Task: estimate the AM05 result for Zr_Nb in AlB2-type niobium diboride (1 in 8).
Answer: near-Fermi-level density of states (DOS, window half-width ≈ 0.4 eV) 0.311 states/eV per atom